First-principles data

We ran r²SCAN+rVV10 on HgZn4S4Te in R3m and found that its cell volume per atom is 22 Å³ per atom.
When Cd<sub>2</sub>MgSTe<sub>2</sub> in Cm, monoclinic is calculated with DFT-PBEsol, the calculated energy gap is 1.0 eV.
We ran DFT-PBEsol on InAl<sub>2</sub>P<sub>2</sub>Bi in Cm, monoclinic and found that its heat of formation is -0.2 eV per atom.
When Sr<sub>2</sub>PdAgN in P4/mmm, tetragonal is calculated with mBEEF, the heat of formation is -0.5 eV per atom.
When Ba<sub>4</sub>As in Pm-3m, cubic is calculated with DFT-r2SCAN, the near-Fermi-level density of states (DOS, window half-width ≈ 0.2 eV) is 0.991 states/eV per atom, the orientationally averaged unscreened plasma frequency is 2.075 eV and the (ρλ)_avg over directions is 33.45 10⁻¹⁶ Ω m².
When Au<sub>2</sub>Al in P6<sub>3</sub>/mmc, hexagonal is calculated with DFT-r2SCAN (remark: doubtful: it relaxed to a cell whose proportions differ from the given one's by over 8%), the heat of formation is -0.2 eV per atom. In the lab, Au2Al (phase not stated) shows a formation enthalpy of -25 kcal/mol (298 K).
We ran DFT-HSE06 on stannite Ag<sub>2</sub>CdSnS<sub>4</sub> and found that its cell volume per atom is 25 Å³ per atom.
When trigonal HfMoSe₂Te₂ in P3̄m1 is calculated with r²SCAN+rVV10, the crystallographic density D<sub>x</sub> is 7.536 g/cc, the average nearest-neighbor distance ⟨d<sub>NN</sub>⟩ is 2.699 Å, the length of lattice vector a is 3.649 Å, the c-axis lattice parameter is 13.14 Å and the mean distance between the molybdenum site and the 6 closest atoms is 2.749 Å.
We ran AM05 on HfZr3Pt2 in P4mm and found that its heat of formation is -0.7 eV per atom.
We ran PET-OMat-S (machine-learned potential) on Zr<sub>4</sub>PdAu in P4/mmm, tetragonal and found that its bulk modulus B<sub>0</sub> is 114 GPa.
When Ga<sub>2</sub>Al<sub>2</sub>As<sub>2</sub>PSb in P2, monoclinic is calculated with DFT-r2SCAN, the heat of formation is -0.4 eV per atom.
We ran AM05 on Li<sub>7</sub>TaO<sub>6</sub> in R3, rhombohedral (ε_[0001] = -2.4%, uniaxial) and found that its strain energy E<sub>s</sub> is 2.486 meV/atom and its σ<sub>uniaxial</sub> (tensile > 0) is -3.440 GPa.